## monoclinic HfO₂, interstitial O neighboring a W substitutional on Hf
PBE0 results
remark: W_Hf–O_i(+2) is lower with its parts further apart
binding energy for W_Hf•• + Oᵢ× -> (W_Hf–Oᵢ)•• (positive means attraction): -0.24 eV

## alpha-Al₂O₃, Ga substitutional on Al neighboring a C substitutional on Al
HSE06 hybrid DFT results
remark: C_Al–Ga_Al(-4) has rearranged away from the named sites; the host may rearrange around C_Al–Ga_Al(-4); C_Al–Ga_Al(-4) may not be converged; the host may rearrange around C_Al(-3)
binding energy for C_Al′′′ + Ga_Al′ -> (C_Al–Ga_Al)′′′′ (positive means attraction): 2.31 eV

## wurtzite AlN in P6₃mc, H interstitial defect neighboring a Be substitutional on Al
r2SCAN meta-GGA results
binding energy for Be_Al′ + Hᵢ• -> (Be_Al–Hᵢ)× (positive means attraction): 1.92 eV
binding energy for Be_Al′ + Hᵢ′ -> (Be_Al–Hᵢ)′′ (positive means attraction): -0.48 eV

## hexagonal BN, Mg substitutional on B neighboring a C substitutional on B
HSE06 hybrid DFT results
binding energy for p-type limit, EF = Ev (positive means attraction): 0.03 eV
binding energy for EF = Ev + Eg/2 (positive means attraction): 1.82 eV
binding energy for neutral defects (positive means attraction): 3.60 eV